First-principles data

| crystal | symmetry | method | remark | electron effective mass [m_0] |
|---|---|---|---|---|
| ordered Ca2CdSb0.5As0.5Bi | Cm, No. 8 | SCAN+rVV10 | - | 0.06 |
| In2Mg2Se3Te2 | P-3m1, No. 164 | r2SCAN+D3(BJ) | - | 0.29 |
| InYRbCsO4 | P2/m, No. 10 | DFT (LDA) | - | 0.30 |
| Ga3B2P5 | R3m | DFT (r2SCAN) | - | 0.41 |
| K4H2O2BrCl | Pm, No. 6 | vdW-DF-C09 | - | 0.43 |
| ordered Mg0.5Cd0.5GeP2 | I-4, No. 82 | MS0 | doubtful | 0.26 |
| ordered CsAuTe0.5Se2.5 | C2, No. 5 | DFT (PBEsol) | - | 0.26 |
| ordered AlAs0.25Sb0.75 | P3m1, No. 156 | LAK | - | 0.16 |
| ordered FrCs0.5Rb0.5PtH2 | Amm2, No. 38 | BEEF-vdW | - | 0.46 |
| Cs2ThPbS4 | P2/m | DFT (PBEsol) | - | 0.66 |
| HgAuCsTe2 | Cmme, No. 67 | DFT (PBEsol) | - | 0.39 |
| Rb2H2S | I4/mmm, No. 139 | DFT (r2SCAN) | - | 0.51 |
| Ba2SnO4 (dibarium stannate) | Fddd, No. 70 | r2SCAN+rVV10 | - | 0.42 |
| K2YO6I | Fm-3m | DFT (PBEsol) | - | 0.54 |
| HgLiAgSiS4 | I-4, No. 82 | mTASK | - | 0.34 |
| Al3PAsSb | Imm2, No. 44 | MS0 | doubtful | 0.36 |
| PbCd2S3 | Imm2 | DFT (PBEsol) | - | 0.63 |
| Ba3Hf2ZrO9 | P-3m1 | DFT (PBEsol) | - | 0.47 |
| ordered CoIrSb2Te0.5Se1.5 | P1, No. 1 | MS2 | - | 1.23 |
| ordered ZnS0.4Se0.4Te0.2 | R3m, No. 160 | HSE12+SOC | - | 0.17 |
| K2InLiTeSe | I212121 | hybrid DFT (HSE06) | - | 0.31 |
| ordered Na0.5Li0.5CsS | C2/m, No. 12 | DFT (r2SCAN) | - | 0.34 |
| ScCuCl4 | I-4, No. 82 | vdW-DF3-opt2 | - | 2.16 |
| LuAlTa2O8 | P2/m | TASK | doubtful | 1.05 |
| Cd3HgSSeTe2 | Amm2 | DFT (r2SCAN) | - | 0.05 |
| BaSrCd2F8 | Cm | DFT (r2SCAN) | - | 0.60 |
| InCa2KI6 | R3, No. 146 | DFT (PBEsol) | - | 0.80 |
| Hg2CuBS4 | I-4, No. 82 | DFT (PBEsol) | doubtful: the gap is so narrow that the bands may be inverted | 0.07 |
| SrGeSeO6 | P312 | DFT (r2SCAN) | - | 0.57 |
| Pb2CaBr6 | R-3m, No. 166 | r2SCAN+rVV10 | - | 0.44 |
| RbCd2BO3Cl2 | R32 | GAM | - | 0.50 |
| AlInO3 | R3c, No. 161 | TASK | - | 0.35 |